DFT results

monoclinic HfO2 by SCAN+rVV10 → theoretical widest gap near the Fermi level 4.462 eV, theoretical gap between filled and empty levels 4.462 eV [experimental value: band gap 5.8 eV (monoclinic)]
Ba2FeBiO6 (Fm-3m), (110) surface, 11.7 Å film by HSE06 (remark: not the ground state) → largest spin moment on one atom 3.279 μB
CoSc3Zn2(110) (P4/mmm, tetragonal), 6.8-Å-thick slab by PBEsol → surface energy 1.52 J/m²
CaGeO6Se(11-20) (P312, trigonal), 4.9-Å-thick slab by HSE06 → theoretical smallest direct gap 4.591 eV
Br5ClKMgSb (P1, triclinic) by HSE06 → shear modulus (Hill average) 5.58 GPa, Young's modulus (Hill average) 14.70 GPa, energy of mixing from KMgSbCl6 and KMgSbBr6 in the P312 structure 0.029 meV/atom, Poisson's ratio (Hill average) 0.317, longitudinal speed of sound in a polycrystal 2.514 km/s, transverse speed of sound in a polycrystal 1.303 km/s
half-Heusler AuBiCa(110), 4.8-Å-thick slab by HSE12s (remark: doubtful: the gap is so narrow that the bands may be crossed or inverted) → theoretical band gap 0.12 eV
Ni5Cu (P4/mmm), (101) surface, 4.8 Å film by HSE06 → net magnetic moment 0.75 μB per atom
Au2InSbSn2 (R3m, rhombohedral), neutral missing Sb atom, 24-atom supercell, elemental reference states by HSE06 (remark: doubtful: it includes the strain energy of another functional's geometry) → formation energy 0.29 eV
Cl6HgPt (C2/m, monoclinic), sheet, 3-layer by HISS → electron affinity 5.14 eV
AlC2Cr4Ge(11-20) (P-6m2, hexagonal), 4.3-Å-thick slab by r2SCAN → work function 4.12 eV
GaIn5S2Se4 (P3m1, trigonal), P-for-S substitution (site 2 of 2), substitution level 1/6 by r2SCAN+D3(BJ) → substitution energy 2.08 eV
zircon-type GdO4V by r2SCAN → theoretical band gap 3.31 eV
Br3InSn (R3c, rhombohedral) by PET-OMAD-S (machine-learned potential) → volume 35.9 Å³ per atom
Zr2CoNiSb2 (Fdd2), Fe substituting for Co, 1 in 4 by HSE06 → density of states within about 0.4 eV of the Fermi level 0.315 states/eV per atom
GaIn5P4Sb2 (Pm, monoclinic), Pb-for-In substitution (site 1 of 5), substitution level 1/10 by r2SCAN → lattice constant a 7.471 Å, lattice constant b 4.321 Å, lattice constant c 10.50 Å, mean distance from the doped site to its 4 nearest neighbours 2.728 Å, change in volume per atom 1.960 %
WS2O (P4/mmm) by PBEsol → volume 20.6 Å³ per atom
Ba4Cu3O6Se (Im-3m, cubic), neutral missing Cu atom, 28 atoms per supercell by r2SCAN (remark: doubtful: the average over energy may be far from the value at the Fermi level itself, and can even change the other way) → density of states within about 0.4 eV of the Fermi level 0.280 states/eV per atom
Ba3CaSr3(0001) (P63/m, hexagonal), 3.4-Å-thick slab by vdW-DF-cx (remark: doubtful) → work function 0.52 eV
CHfNZr(11-20) (P3m1, trigonal), 8.0-Å-thick slab by r2SCAN → mean distance to the nearest neighbour 2.178 Å, distance between the film's outermost nuclei 6.430 Å, shortest distance between two atoms 2.055 Å
CuHgIS(010) (Pna21, orthorhombic), 4.2-Å-thick slab by HISS (remark: doubtful: it includes the strain energy of another functional's geometry) → surface energy 0.18 J/m²
NaO(010) (Immm, orthorhombic), 19.4-Å-thick slab by HISS → ionization potential 5.45 eV
Sc2S3 (P-3m1) by HSE06+D3 → lattice constant a 3.717 Å, lattice constant c 9.125 Å, density 2.831 g/cm³, mean distance to the nearest neighbour 2.518 Å, mean spacing of the layers 9.125 Å [experimental value: Sc2S3 (Fddd): density 2.91 g/cm³]
Ge2Si2Sn3 (P1, triclinic), neutral missing Sn atom (next to 1 Ge and 3 Sn), 28-atom supercell, elemental reference states by PBEsol → formation energy 1.19 eV
ClZr (P-3m1, trigonal), sheet, 3-layer by HSE03 → theoretical band gap 0.00 eV